Calculated properties

crystal; symmetry; system; theory; remark; result
monoclinic magnesium yttrium fluoride MgY2F8(001) surface; No. 12; film thickness 12.9 Å; HISS; -; CBM depth below vacuum 0.9 eV
monoclinic SrTeF6; No. 12; -; TASK; doubtful; directionally averaged hole effective mass (harmonic mean) 1.422 m0
triclinic W4Ni3 intermetallic; No. 1; Mo substituting for W (Mo_{W}) (site 2 of 4), 1-in-16 replacement; PBEsol; -; "unit-cell edge length a 2.636 Å; unit-cell parameter b 5.981 Å; c-axis lattice parameter 6.623 Å; mean dopant-site bond length (CN = 12) 2.678 Å; relative change in volume per atom -0.150 %"
Ni3In; Pm-3m; Mn substituting for Ni, 8.33% Mn; HSE06; doubtful: this method may have relaxed the cell to another structure than the given one; "near-Fermi-level density of states (DOS, window half-width ≈ 0.4 eV) 0.316 states/eV per atom; spin polarization around the Fermi energy -12.41 %; total magnetic moment per cell 9.655 μ_B; largest atomic spin magnetic moment 4.132 μ_B"
Na2SVO4F3; P-1; neutral V vacancy (site 1 of 2), 44-atom cell; r2SCAN; -; "avg. 1NN radial relaxation around the defect (+ outward, − inward) 0.444 Å; max. displacement of host atoms 1.006 Å"
Ca2AuO2Br; R-3m; (11-20) surface, 5.7 Å film; MACE-MPA-0 (machine-learned potential); -; surface energy σ 0.7 J/m^2
tetragonal rubidium potassium magnesium chloride RbKMgCl4; No. 107; Cd substituting for Mg (Cd_{Mg}), 1-in-5 replacement; HSE06; -; "theoretical max. energy gap near EF 5.677 eV; theoretical HOMO-LUMO energy gap ΔEHL 5.677 eV"
orthorhombic indium gallium aluminum phosphide In4GaAl2P7; No. 44; neutral vacant Al site (Va_{Al}) (site 1 of 2), 28-atom host supercell; HSE06; -; "theoretical max. energy gap near EF 0.390 eV; theoretical HOMO-LUMO energy gap ΔEHL 0.390 eV; total magnetic moment per cell 1 μ_B; largest atomic spin magnetic moment 0.204 μ_B"
trigonal tantalum tin platinum selenide TaSn2PtSe8; No. 156; P substituting for Se (P_{Se}) (site 5 of 8), 1-in-32 replacement; vdW-DF-cx; doubtful: it includes the strain energy of another functional's geometry; substitutional energy 0.7 eV
HfSn3S7Se; Cm; neutral Se-on-Sn antisite (next to 5 S and 1 Se), 24-atom cell, from the pure elements; BEEF-vdW; doubtful: it includes the strain energy of another functional's geometry; formation energy 2.1 eV
monoclinic AsP3; No. 6; sheet, 2-layer; HSE06+D3(BJ); doubtful; CBM depth below vacuum 3.9 eV
SrGaAlSe4; P4/nbm; (100) surface, 7.7 Å film; HISS; -; theoretical energy band gap 3.8 eV
orthorhombic Ti3TaSi2Ge2; No. 25; neutral Ta antisite on the Ge site (Ta_{Ge}) (site 1 of 2), 32-atom supercell, elemental reference states; r2SCAN; -; formation energy 0.9 eV
tetragonal Ni2CuAl intermetallic; No. 139; -; HSE06; -; "near-Fermi-level density of states (DOS, window half-width ≈ 0.2 eV) 0.215 states/eV per atom; mean Fermi velocity ⟨vF⟩ 10.10 10⁵ m/s"
ScV2B6; P6/mmm; neutral V vacancy, 27-atom cell; LDA; -; near-Fermi-level density of states (DOS, window half-width ≈ 0.4 eV) 0.241 states/eV per atom
monoclinic ordered YSc1.5In0.5N3; No. 10; neutral vacant N site (Va_{N}) (next to 1 In, 3 Sc and 2 Y), 24-atom host supercell; r2SCAN; -; "avg. 1NN radial relaxation around the defect (+ outward, − inward) 0.053 Å; max. displacement of host atoms 0.187 Å"
monoclinic ordered Si1.5Ge0.5C3; No. 8; -; GFN1-xTB (tight binding); -; conduction-band effective mass 0.42 m0
trigonal MnFe2Co4Pd2 intermetallic; No. 156; -; HSE06; doubtful: it includes the strain energy of another functional's geometry; ΔHf 0.0 eV per atom
tetragonal ordered HgS0.5Se0.5; No. 122; -; PET-OMAD-S (machine-learned potential); -; frequency of the lowest Γ-point optical mode (negative values denote imaginary frequencies) 15.30 1/cm
CaHgSn intermetallic; -; (10-10) film, approximately 8 Å thick; HISS+SOC; -; workfunction 4.3 eV
monoclinic ordered Hf0.2Zr0.8Se2; No. 12; neutral vacant Se site (Va_{Se}) (site 3 of 5), 30-atom host supercell; r2SCAN+D3(BJ); doubtful: the moment doesn't fit the electron count, so bands are partly filled on this k-mesh; "total magnetic moment per cell 1.098 μ_B; largest atomic spin magnetic moment 0.280 μ_B"
orthorhombic TaTiMo2Al12 intermetallic; No. 69; Ga substituting for Al (Ga_{Al}) (next to 8 Al and 4 Mo), 1-in-24 replacement; r2SCAN; -; near-Fermi-level density of states (DOS, window half-width ≈ 0.4 eV) 0.336 states/eV per atom
tetragonal TiAg4 intermetallic; No. 87; (100) surface, film thickness 12.8 Å; HSE06; -; theoretical energy band gap 0.0 eV
trigonal ordered HfS0.25Se1.5Te0.25; No. 156; neutral vacant Se site (Va_{Se}) (site 1 of 6), 36-atom host supercell; r2SCAN+D3(BJ); -; near-Fermi-level density of states (DOS, window half-width ≈ 0.4 eV) 0.296 states/eV per atom
monoclinic nickel tantalum selenide NiTa2Se6; No. 12; sheet, 2-layer; PBEsol; -; near-Fermi-level density of states (DOS, window half-width ≈ 0.2 eV) 0.217 states/eV per atom
ZrCu2Zn; Fm-3m; (110) surface, 4.3 Å film; r2SCAN; -; surface energy σ 1.7 J/m^2
monoclinic Co6NiAgCu4 intermetallic; No. 8; -; r2SCAN; -; "mean bond length at the Ag site for 12-fold coordination 2.595 Å; mean bond length at the Ni site for 12-fold coordination 2.552 Å"
Ni2V2O7; C2/m; -; PBEsol+U; -; net magnetization 0.4 μ_B/atom
tetragonal strontium cobalt ruthenium germanide SrCoRuGe2; No. 119; -; BEEF-vdW; -; near-Fermi-level density of states (DOS, window half-width ≈ 0.4 eV) 0.530 states/eV per atom
orthorhombic rubidium vanadium oxide RbVO3(010) surface; No. 57; film thickness 17.0 Å; mBEEF; -; ionization potential 6.6 eV
monoclinic In2SrBa2AsP3; No. 8; -; HSE06; -; theoretical energy band gap 0.9 eV
tetragonal potassium silver selenide KAgSe; No. 129; neutral vacant Ag site (Va_{Ag}), 24-atom supercell, elemental reference states; HSE06; doubtful: it includes the strain energy of another functional's geometry; formation energy 1.2 eV